Computed values

transition-state theory on HSE06-D3(BJ)//r2SCAN+rVV10 gives the reaction SiH3(g) + Cl* → SiH3Cl(g) (abstraction by a radical) at a surface Si atom on (110) face of silicon capped with chlorine atoms (surface supercell of 1.25 nm²) (remark: r2SCAN+rVV10 missed its lab check on barriers; a barrierless path may exist; includes the strain of a crowded layer) a log10 r (r in s⁻¹ per free site), from the gas phase at 1 Torr and 400 °C of 4.0, a log10 r (r in s⁻¹ per free site), from the gas phase at 1 Torr and 600 °C of 4.1, a log10 r (r in s⁻¹ per free site), from the gas phase at 1 Torr and 800 °C of 4.2 and a log10 r (r in s⁻¹ per free site), from the gas phase at 1 Torr and 1000 °C of 4.3.
transition-state theory on ωB97M-V//r2SCAN+rVV10 with a CCSD(T) cluster correction gives the etch step (*NH)2(*O)SiF + HF(g) → (*NH)(*O)SiF2···*NH2 (HF adding across the Si-N back bond; NH in place of two of the site's O neighbours) on OH-covered SiO₂ (101) surface (α-cristobalite model) with 4.9 (Si-O)3Si-OH groups per nm² (cell area 1.63 nm²) (remark: r2SCAN+rVV10 missed its lab check on barriers; a lower path may exist) a log10 r (r in s⁻¹ per free site) from the gas phase at 1 Torr, 25 °C of -7.4, a log10 r (r in s⁻¹ per free site) from the gas phase at 1 Torr, 250 °C of -3.3, a log10 r (r in s⁻¹ per free site) from the gas phase at 1 Torr, 600 °C of -1.1, a log10 of the rate coefficient in s⁻¹ for crossing the activation barrier from the adsorbed state, 25 °C of -3.2, a log10 of the rate coefficient in s⁻¹ for crossing the activation barrier from the adsorbed state, 250 °C of 3.7 and a log10 of the rate coefficient in s⁻¹ for crossing the activation barrier from the adsorbed state, 600 °C of 7.3.